formula & system & functional & remark & s-like net spin within the atom's PAW radius [electrons] & p contribution to the atom's net spin in its projector augmented-wave (PAW) sphere [electrons] \\
\hline
amorphous InGaZnO4 of low density (5.24 g/cm³) & O atom (neighbours Ga at 2.00 Å (which has 5 O), Ga at 2.02 Å (4 O), In at 2.25 Å (4 O), In at 2.27 Å (3 O); 3.01 Å from the defect) at an O vacancy holding one H (charge 0; as H on metal; the missing O was bonded to 2 In and 2 Zn; nearest metals In at 1.8 Å, In at 2.2 Å, Zn at 2.3 Å, Zn at 2.5 Å and Ga at 4.0 Å) & HSE06 on r2SCAN geometries & a learned potential made the glass; this form is never the stable one in HSE06 & 0.017 & 0.088 \\